First-principles data

a-InZnO (In:Zn = 2:1), O atom (bonded to 3 In; to 4 In without the defect; 2.43 Å from the defect) at an O vacancy (charge +2; the missing O was bonded to 3 In; nearest metals In at 2.2 Å, In at 2.2 Å, In at 2.8 Å, In at 3.3 Å and In at 3.6 Å) by r²SCAN (remark: such values missed their lab check; a learned potential made the glass; includes a lasting rearrangement of the glass; the sign means little, as η is near 1) => nuclear quadrupole coupling constant C_Q of ¹⁷O -4.85 MHz, asymmetry η<sub>Q</sub> of the quadrupole coupling tensor 0.91
one Cr atom on free-standing pristine monolayer 1T-PtS2 by HSE06+rVV10 on r2SCAN+rVV10 geometries (remark: not checked against measurements; assumes that the spin changes freely) => penetration barrier through the sheet from the most stable site 2.50 eV
[Cu(N<sub>2</sub>H<sub>4</sub>)(H<sub>2</sub>O)<sub>3</sub>]+ (solvent: water), tetrahedral, singlet, ligand bound by 1 amine N; ligand, in any protonation state: hydrazine by B3LYP-D4/C-PCM with 12 explicit outer waters => avg. d(Cu–N_amine) 1.994 Å, average Cu–O<sub>w</sub> bond distance 2.251 Å, number of solute–H···OH₂ hydrogen bonds to the outer waters 8, number of solute–outer water hydrogen bonds with the solute as acceptor 4
amorphous Al2O3 on amorphous InGaZn4O7, model's only O atom bonded to one Al, one In and one Zn in the amorphous InGaZn4O7 in a stack by PBEsol on HSE06 geometries (remark: atoms' shifts narrowly missed their lab check; one small model of the interface) => initial-state O 1s chemical shift referenced to the mean peak position inside the amorphous InGaZn<sub>4</sub>O<sub>7</sub> layer -0.20 eV
a-GaZnO (Ga:Zn = 5:1), O atom (bonded to 3 Ga; 3.16 Å from the defect) (the higher in coupling of 2 such) at interstitial H (charge +1; as a hydroxyl; nearest metals Ga at 2.5 Å, Ga at 2.5 Å, Zn at 2.6 Å, Zn at 2.9 Å and Ga at 3.1 Å) by HSE06 on r2SCAN geometries (remark: such values missed their lab check; a learned potential made the glass) => nuclear quadrupole coupling constant C_Q of ¹⁷O 4.59 MHz
Ni2Si (Pnma), F migration by the interstitial mechanism, at the highest saddle for diffusion in three dimensions, F next to 2 Si and 4 Ni by r²SCAN => lower vibrational energy ħω of F perpendicular to the migration path (host atoms fixed) 28 meV, higher vibrational energy ħω of F perpendicular to the migration path (host atoms fixed) 37 meV
bixbyite In2O3 (Ia-3), Re on In's site, in its lowest form at each charge by HSE (remark: the supercell may bias an open shell's anisotropy; not checked against measurements) => thermodynamic transition level ε(+3/+2) relative to the valence band maximum at a hydrostatic volumetric strain of -1.5% 1.465 eV, thermodynamic transition level ε(+3/+2) relative to the valence band maximum at a hydrostatic volumetric strain of +1.5% 1.617 eV, charge transition level ε(+3/+2) relative to the VBM at -2% biaxial strain in the (001) plane, most favorable defect orientation 1.433 eV, charge transition level ε(+3/+2) relative to the VBM at +2% biaxial strain in the (001) plane, most favorable defect orientation 1.663 eV, ε(+3/+2) − E<sub>VBM</sub> for the lowest-energy orientation under [110] uniaxial stress at -1% strain 1.522 eV, ε(+3/+2) − E<sub>VBM</sub> for the lowest-energy orientation under [110] uniaxial stress at +1% strain 1.564 eV
an O vacancy near the interface of Al2SiO5 on GaN(0001), 0.8 Å into the amorphous Al2SiO5 from interface 1, the Ga face, (0001), of GaN against Al2SiO5, total charge +1, reaction: H in the O vacancy → the vacancy + H on a nearby anion by r²SCAN (remark: one path at one site in one model; the products have a lower arrangement; not checked against measurements) => back-reaction barrier, E<sub>b</sub>,rev 1.07 eV, ΔE = E<sub>final</sub> − E<sub>initial</sub> 1.44 eV
EuGe2-type CaSi<sub>2</sub> by PBEsol + Boltzmann transport with electron-phonon scattering (remark: the same calculation in r2SCAN missed its lab check) => ρ<sub>ph</sub> along the a axis at 295 K 17.7 micro-ohm cm, electrical resistivity due to phonon scattering at 295 K, current along c 33.3 micro-ohm cm, resistivity due to phonon scattering at T = 295 K (1/σ<sub>avg</sub>, with σ averaged over directions) 21.0 micro-ohm cm, phonon-limited electron mean free path at 295 K, calculated as ρλ divided by the phonon-limited resistivity 13.8 nm
a-InGaZnO (In:Ga:Zn = 1:3:6), Zn atom (bonded to 5 O; 3.75 Å from the defect) at an O vacancy holding two H (charge +2; as one H on metal and a hydroxyl; the missing O was bonded to 1 Ga and 3 Zn; nearest metals Ga at 1.7 Å, Zn at 2.0 Å, Zn at 2.1 Å, Zn at 2.4 Å and Ga at 3.3 Å) by LAK on r2SCAN geometries (remark: such values missed their lab check; a learned potential made the glass; includes a lasting rearrangement of the glass) => ⁶⁷Zn quadrupolar coupling constant C_Q 24.2 MHz
TeZn (F-43m, #216), interstitial H atom (H<sub>i</sub>), in its lowest form at each charge by r²SCAN (remark: not checked against measurements) => lowest principal value of the force dipole tensor at defect charge q = -1, Fermi level at the top of the valence band (positive when it dilates the crystal) 0.5 eV, intermediate principal value of the elastic dipole tensor (positive = expansive) for charge state -1, Fermi level at the VBM 1.8 eV, largest principal value of the elastic dipole tensor in charge state -1 with the Fermi level at the VBM (positive for lattice expansion) 2.1 eV
fluorine adatom on AlN(10-10) functionalized with one NH<sub>2</sub> group at each top-layer aluminum and one hydrogen atom at each top-layer nitrogen, coverage 1.08 per nm² by r2SCAN+rVV10 => minimum F-Al distance between adsorbate F and surface Al 1.75 Å, shortest donor-H-to-acceptor distance in N-H···F hydrogen bonds from the surface 1.85 Å
gas-phase reaction MoCl3(NMe2)2 → MoCl2(NMe2)2 + Cl by r2SCAN-D4//PBE0-D3(BJ) (remark: a ground state's spin is unsure; the program warned about an electronic state) => bond dissociation enthalpy, ΔH_298 315.2 kJ/mol
inward migration of oxygen at the stepped (211) surface of iridium, the most weakly bound atom of an adsorbed layer of 9.6 O atoms/nm² (7 per cell), with the others left on the surface, from its most stable site on the surface to that up to 2.15 Å deep by r2SCAN+rVV10 on rescaled rev-vdW-DF2 geometries (remark: not checked against measurements; the saddle leads to a state with another adatom moved) => overall activation energy (no ZPE) 1.85 eV
a-InGaZnO (In:Ga:Zn = 4:1:1), In atom (bonded to 5 O; to 6 O without the defect; 2.82 Å from the defect) at interstitial H (charge +1; as a hydroxyl; nearest metals In at 2.6 Å, Zn at 2.6 Å, In at 2.7 Å, In at 2.8 Å and Ga at 3.2 Å) by HSE06 on r2SCAN geometries (remark: such values missed their lab check, which had only other elements; a learned potential made the glass) => C_Q(¹¹⁵In) 233 MHz
an adlayer of atomic Cl on Si-terminated IrSi(011) (axes b < a < c), 1.57 nm² cell by rev-vdW-DF2 (remark: not checked against measurements; the surface itself rearranges; may be far too high, as forms that rebuild the surface were set aside) => mean formation energy per adsorbate at 12.7 per nm², against Cl<sub>2</sub>(g) -1.23 eV, mean formation energy per adsorbate at 13.3 per nm², against Cl<sub>2</sub>(g) -1.14 eV